DFT results

Hf migration by the vacancy mechanism in MoP [P-6m2] (on Mo's site, paired with a vacancy of Mo) was studied in r2SCAN (remark: this method missed its lab check; a structure wasn't relaxed in its final electronic state; a saddle isn't fully relaxed), where its diffusion activation energy at constant vacancy concentration equals 3.97 eV.
Within RPBE on r2SCAN geometries, vacancy-assisted Mg migration in molybdenum disilicide [I4/mmm] (occupying the Si lattice site, associated with a missing Si atom) (remark: the same calculation in r2SCAN missed its lab check; may not be converged with the cell's size) is found to have a diffusion activation energy at constant vacancy concentration of 0.85 eV.
Vacancy-assisted Mo migration in niobium diboride [P6/mmm] (occupying the Nb lattice site, associated with a missing Nb atom) was studied in RPBE on r2SCAN geometries (remark: the same calculation in r2SCAN missed its lab check), where its diffusion activation energy at constant vacancy concentration equals 5.39 eV.
In migration by the vacancy mechanism in ZrC [Fm-3m] (on Zr's site, paired with a vacancy of Zr) was studied in optB86b-vdW on r2SCAN geometries (remark: the same calculation in r2SCAN missed its lab check; a lower path may be missing), where its diffusion activation energy at constant vacancy concentration equals 2.53 eV.
Within PBEsol on r2SCAN geometries, vacancy-assisted Sb migration in hafnium nitride [Fm-3m] (occupying the N lattice site, associated with a missing N atom) (remark: the same calculation in r2SCAN missed its lab check) is found to have a diffusion activation energy at constant vacancy concentration of 2.96 eV.
Within optB86b-vdW on r2SCAN geometries, Cr migration by the vacancy mechanism in WC [P-6m2] (on W's site, paired with a vacancy of W) (remark: the same calculation in r2SCAN missed its lab check) is found to have a diffusion activation energy at constant vacancy concentration of 3.76 eV.
Vacancy-assisted Ag migration in Ru-Al compound Ru$_{2}$Al$_{3}$ [I4/mmm] (occupying the Al lattice site, associated with a missing Al atom) was studied in optB86b-vdW on r2SCAN geometries (remark: the same calculation in r2SCAN missed its lab check; an upper bound), where its diffusion activation energy at constant vacancy concentration equals 0.79 eV.
Vacancy-assisted Cd migration in ruthenium aluminide [Pm-3m] (occupying the Ru lattice site, associated with a missing Ru atom) was studied in r2SCAN (remark: this method missed its lab check; an upper bound), where its diffusion activation energy at constant vacancy concentration equals 2.11 eV.